Simulation summary

Compound & Symmetry & System & Theory & Remark & Result \\
\hline
H-covered Si(110) & - & reaction SiH3CH3(g) + H* → SiH2CH3* + H2(g) (exchange with a surface group; the molecule's Si atom gives one of its own H atoms to the leaving group, and takes the surface's) at a surface Si atom, 1.25 nm² cell & HSE06-D3(BJ)//r²SCAN+rVV10 with a ωB97M-V cluster correction & not checked against measurements; a lower path may exist & E_act (adsorbed reactants → TS) 2.70 eV; transition-state energy relative to the separated reactants 2.45 eV; reverse activation energy relative to the adsorbed products 2.50 eV; effective barrier with desorption included (largest climb from any state to a later one along the reaction path) 2.70 eV \\
α-Al2O3 & R-3c & H on O's site, charge -1, H relaxed off the site, like an interstitial beside a vacancy, no free-carrier scattering, 1e20 defects/cm³ & PBEsol (partly with r²SCAN force constants) + T-matrix and Boltzmann transport & the same calculation in r2SCAN missed its lab check on dopants that give free carriers; the defect's scattering is probably a little low & defect contribution to the mean phonon scattering rate at 2 THz 1.6 ns⁻¹; defect contribution to the mean phonon scattering rate at 3 THz 14 ns⁻¹; defect contribution to the mean phonon scattering rate at 4 THz 130 ns⁻¹; defect contribution to the mean phonon scattering rate at 6 THz 150 ns⁻¹; defect contribution to the mean phonon scattering rate at 8 THz 150 ns⁻¹; defect contribution to the mean phonon scattering rate at 12 THz 160 ns⁻¹ \\
amorphous SiBCN with 8% H (modelled as Si28B24N54C8H10) & - & reaction B-C + NH3 → B-NH2 + H-C of one molecule with one B-C bond, at one 1.55 Å bond picked as typical, with the attacked B bonded to 2 N and 1 C, and the leaving C to 2 B and 2 Si at angles of 99°, 111° and 118° to the bond, before the molecule comes & r²SCAN+rVV10 & the glass is a bond-switching model & net Bader charge of the boron atom under attack 2.18 e; leaving C Bader charge -2.74 e \\
atomic Cl adsorbed on bare cubic TaN(100), distorted & - & adsorbate loading of 0.65 per nm² & vdW-DF2 & the thin slab distorts; the surface is metastable, as it has a lower form & shortest Cl(adsorbate)-Ta(surface) bond length 2.43 Å \\
Ga2O3 in the amorphous phase & - & H atom (of a hydroxyl; nearest O at 0.978 and 1.80 Å; its O has Ga at 1.85 Å (which has 4 O), Ga at 2.10 Å (5 O)) at interstitial H (charge -1; as a hydroxyl; nearest metals Ga at 2.4 Å, Ga at 2.6 Å, Ga at 2.7 Å, Ga at 2.8 Å and Ga at 2.9 Å) & LAK on r²SCAN geometries & such values missed their lab check, which had only other elements; a learned potential made the glass; metals trap two of the electrons, and in HSE06 such forms are almost never as stable as charge +1; includes a lasting rearrangement of the glass & electric quadrupole coupling constant C_Q of the ²H nucleus 0.245 MHz; quadrupolar asymmetry parameter η_Q 0.05 \\
free-standing (110) slab of polar orthorhombic (Pca21) HfO2 with 8 cation layers & - & polar c axis, optimized in-plane lattice constants, as-cut surface areas used, unpassivated & r²SCAN+rVV10 & not checked against measurements; the k-mesh can miss a band edge & electron affinity E_vac − E_C (bulk E_C, avg. of both faces) 1.31 eV \\
interstitial nitrogen at the coincidence boundary between NiAl(110) and the Ta-terminated (0001) surface of WC-type TaN & - & solute coverage 1 atom per 1.51 nm², 13:20 coincidence cell, 16.1° rotation, TaN strained 1.5% and -0.6% & r2SCAN & not checked against measurements; an idealized interface, with no sites tried inside the TaN & E_seg at the most stable site, relative to a bulk NiAl interstitial site (negative = bound) -2.81 eV \\
amorphous Si40O40N18C10H14 cell representing SiOCN with 11 at.% H & - & one Ar atom & PBE0-D3(BJ) on r²SCAN+rVV10 geometries & not checked against measurements; the glass is a bond-switching model & activation energy for permeation, from the gas phase to the top of the easiest path through the glass (median of 5 cells) 1.00 eV; median diffusion barrier over 5 cells (highest point on the lowest-barrier path through the glass, relative to the lowest-energy site) 1.27 eV \\